At the r2SCAN+U+rVV10 level, TlVHCl6 in P1, triclinic shows an electron DOS mass mde of 7.3 m_0, a CB effective density of states at 300 K of 4.9e+20 cm^-3, a spacing of the two lowest conduction bands in the spin channel of the CBM of 0.44 eV, an energy of the opposite-spin conduction band minimum above the CBM of 0.77 eV, a mh* of 3.2 m_0 and an effective hole mass for density of states calculations of 2.5 m_0. According to r2SCAN+rVV10, C8H5BrN4 in P21/c has an electron DOS mass mde of 8.5 m_0, a CB effective density of states at 300 K of 6.2e+20 cm^-3, a CB1–CB2 separation of 0.00 eV, a mh* of 2.7 m_0, an effective hole mass for density of states calculations of 6.1 m_0 and a valence band effective density of states Nv at 300 K of 3.8e+20 cm^-3. According to r2SCAN+rVV10, Na4SmTm3Te8 in R-3m, rhombohedral has an electron DOS mass mde of 1.1 m_0, a CB effective density of states at 300 K of 3e+19 cm^-3, a CB1–CB2 separation of 0.00 eV, a mh* of 0.51 m_0, an effective hole mass for density of states calculations of 1.1 m_0 and a valence band effective density of states Nv at 300 K of 2.7e+19 cm^-3. According to r2SCAN+rVV10, C20H15NO3 in P-1, triclinic has an electron DOS mass mde of 10 m_0, a CB effective density of states at 300 K of 8e+20 cm^-3, a CB1–CB2 separation of 0.13 eV, a mh* of 8.8 m_0, an effective hole mass for density of states calculations of 8.3 m_0 and a valence band effective density of states Nv at 300 K of 6e+20 cm^-3. According to DFT-r2SCAN, Li2AgRuF8 in Cmmm, orthorhombic has an electron DOS mass mde of 4.2 m_0, a CB effective density of states at 300 K of 2.1e+20 cm^-3, a spacing of the two lowest conduction bands in the spin channel of the CBM of 0.40 eV, a mh* of 1.1 m_0, an effective hole mass for density of states calculations of 7.4 m_0 and a valence band effective density of states Nv at 300 K of 5e+20 cm^-3. At the DFT-r2SCAN level, Rb4PbO3 in Pbca, orthorhombic shows an electron DOS mass mde of 1.6 m_0, a CB effective density of states at 300 K of 4.9e+19 cm^-3, a CB1–CB2 separation of 0.00 eV, a mh* of 4.5 m_0, an effective hole mass for density of states calculations of 3.8 m_0 and a valence band effective density of states Nv at 300 K of 1.9e+20 cm^-3. At the DFT-r2SCAN level, Rb2Cu(CO3)2 in C2/m, monoclinic shows an electron DOS mass mde of 13 m_0, a CB effective density of states at 300 K of 1.1e+21 cm^-3, a spacing of the two lowest conduction bands in the spin channel of the CBM of 2.89 eV, a mh* of 3.7 m_0, an effective hole mass for density of states calculations of 10 m_0 and a valence band effective density of states Nv at 300 K of 8.1e+20 cm^-3. According to r2SCAN+U, Ac2ScMoO6 in P21/c, monoclinic has an electron DOS mass mde of 1.8 m_0, a CB effective density of states at 300 K of 6e+19 cm^-3, a spacing of the two lowest conduction bands in the spin channel of the CBM of 0.21 eV, a mh* of 3.7 m_0, an effective hole mass for density of states calculations of 4.9 m_0 and a valence band effective density of states Nv at 300 K of 2.7e+20 cm^-3. At the r2SCAN+rVV10 level, C10H12N4O5S2Zn in C2/c, monoclinic shows an electron DOS mass mde of 7.3 m_0, a CB effective density of states at 300 K of 5e+20 cm^-3, a CB1–CB2 separation of 0.00 eV, a mh* of 12 m_0, an effective hole mass for density of states calculations of 13 m_0 and a valence band effective density of states Nv at 300 K of 1.2e+21 cm^-3. At the r2SCAN+rVV10 level, C6H20BGaO in P-1 shows an electron DOS mass mde of 1.0 m_0, a CB effective density of states at 300 K of 2.6e+19 cm^-3, a CB1–CB2 separation of 0.52 eV, a mh* of 19 m_0, an effective hole mass for density of states calculations of 14 m_0 and a valence band effective density of states Nv at 300 K of 1.3e+21 cm^-3. At the DFT-r2SCAN level, PZT 50/50 in P4mm, tetragonal shows an electron DOS mass mde of 3.2 m_0, a CB effective density of states at 300 K of 1.4e+20 cm^-3, a CB1–CB2 separation of 0.11 eV, a mh* of 0.62 m_0, an effective hole mass for density of states calculations of 1.0 m_0 and a valence band effective density of states Nv at 300 K of 2.7e+19 cm^-3. According to r2SCAN+rVV10, C21H16ClNO in P-1, triclinic has an electron DOS mass mde of 5.2 m_0, a CB effective density of states at 300 K of 3e+20 cm^-3, a CB1–CB2 separation of 0.00 eV, a mh* of 10 m_0, an effective hole mass for density of states calculations of 7.0 m_0 and a valence band effective density of states Nv at 300 K of 4.6e+20 cm^-3. According to DFT-r2SCAN, Li2TaNbO6 in P4mm has an electron DOS mass mde of 1.5 m_0, a CB effective density of states at 300 K of 4.4e+19 cm^-3, a CB1–CB2 separation of 1.65 eV, a mh* of 1.8 m_0, an effective hole mass for density of states calculations of 8.2 m_0 and a valence band effective density of states Nv at 300 K of 5.9e+20 cm^-3. According to r2SCAN+rVV10, C13H14Cl2SiZr in P-1, triclinic has an electron DOS mass mde of 4.3 m_0, a CB effective density of states at 300 K of 2.3e+20 cm^-3, a CB1–CB2 separation of 0.02 eV, a mh* of 3.1 m_0, an effective hole mass for density of states calculations of 7.7 m_0 and a valence band effective density of states Nv at 300 K of 5.4e+20 cm^-3. According to r2SCAN+rVV10, TmInSnBr6 in P312 has an electron DOS mass mde of 2.0 m_0, a CB effective density of states at 300 K of 7.1e+19 cm^-3, a CB1–CB2 separation of 0.09 eV, a mh* of 1.3 m_0, an effective hole mass for density of states calculations of 1.6 m_0 and a valence band effective density of states Nv at 300 K of 5.1e+19 cm^-3. According to DFT-r2SCAN, Cu2HfTe2Se in C2/m, monoclinic has an electron DOS mass mde of 0.74 m_0, a CB effective density of states at 300 K of 1.6e+19 cm^-3, a CB1–CB2 separation of 0.43 eV, a mh* of 0.26 m_0, an effective hole mass for density of states calculations of 0.48 m_0 and a valence band effective density of states Nv at 300 K of 8.5e+18 cm^-3.